DFT results

[r2SCAN] La5Sn3 (space group #193): DOS at the Fermi level (SOC included) = 0.57 per eV per atom
[r2SCAN] Au5ZnSn (space group #123): DOS at the Fermi level (SOC included) = 0.34 per eV per atom
[r2SCAN] Li4Sr2PbGe (space group #25): DOS at the Fermi level (SOC included) = 0.11 per eV per atom
[r2SCAN] FrPbSn (space group #129): DOS at the Fermi level (SOC included) = 0.29 per eV per atom
[r2SCAN] U4As3N4 (space group #38): DOS at the Fermi level (SOC included) = 0.70 per eV per atom
[r2SCAN] Mg2Au3Zn4 (space group #12): DOS at the Fermi level (SOC included) = 0.20 per eV per atom
[r2SCAN] RuIr5Ga6 (space group #71): DOS at the Fermi level (SOC included) = 0.13 per eV per atom
[r2SCAN] LaPtP (space group #194): DOS at the Fermi level (SOC included) = 0.29 per eV per atom, cohesive energy with SOC = 5.67 eV/atom